Calculated properties

In₂S₂Te in R3m, under uniaxial strain of -0.75% in the [0001] direction; HLE17; D(E) averaged from about 0.2 eV below to about 0.2 eV above EF: 0.239 states/eV per atom
CrFe₃Te₄ in P-43m; PBEsol; D(E) averaged from about 0.2 eV below to about 0.2 eV above EF: 1.228 states/eV per atom; DOS spin polarization near EF: -58.98 %; maximum local spin moment: 2.261 μ_B